Computed values

Cr₂S₃ (dichromium trisulfide) in R3̄c by DFT-r2SCAN → magnetic moment 1.20 μB/atom
LiMn₂TeO₆ in Pc by DFT-r2SCAN → magnetic moment 0.00 μB/atom
RbAgS in Cmcm by DFT-PBE → magnetic moment 0.00 μB/atom
Ag₂PdCl₆ in Fm3̄m by HSEsol → magnetic moment 0.00 μB/atom
CaSO4 in I-42m by DFT-HSE06 → magnetic moment 0.00 μB/atom
KCuBrCl₂ in I4/mcm by r2SCAN+rVV10 → magnetic moment 0.00 μB/atom
LaRhGa in Pnma by DFT-PBE → magnetic moment 0.00 μB/atom
cubic double perovskite Ba₂TmTaO₆ by DFT-PBE (remark: 4f moments left out) → magnetic moment 0.00 μB/atom
La₃Pd₃SbP₂ in P6₃mc by DFT-r2SCAN → magnetic moment 0.00 μB/atom
UIr₂Ge₂ in P4/nmm by DFT-PBE → magnetic moment 0.00 μB/atom
K₂PtP₂ in Cmcm by r2SCAN+rVV10 → magnetic moment 0.00 μB/atom
Be₆Al₂O₉ in Cm by r2SCAN+U → magnetic moment 0.00 μB/atom
KCu2P in R-3m by DFT-r2SCAN → magnetic moment 0.00 μB/atom
TmAgF4 in P4/nbm by DFT-r2SCAN (remark: 4f moments left out) → magnetic moment 0.00 μB/atom
Dy3PtAl3Si2 in P-62m by DFT-PBE (remark: 4f moments left out) → magnetic moment 0.00 μB/atom
ErIrPtSi2 in P4/nmm by DFT-PBE (remark: 4f moments left out) → magnetic moment 0.00 μB/atom
K6Mn7Sb3O18 in P1 by r2SCAN+U → magnetic moment 0.12 μB/atom
BaCl2 in P-62m by r2SCAN0 → magnetic moment 0.00 μB/atom
NpGe₂ in C2/c by DFT-r2SCAN → magnetic moment 0.00 μB/atom
MoBr3 in P-62m by r2SCAN+rVV10 → magnetic moment 0.50 μB/atom
Li(NH₃)Br in P2₁ by optB86b-vdW → magnetic moment 0.00 μB/atom
Zr₁₃Co₈Au₆Sn₁₃ in R3 by DFT-r2SCAN → magnetic moment 0.00 μB/atom
UTiC₂ in Pnma by r2SCAN+rVV10 → magnetic moment 0.00 μB/atom
Be₂BCN in P6₃/mmc by DFT-HSE06 → magnetic moment 0.00 μB/atom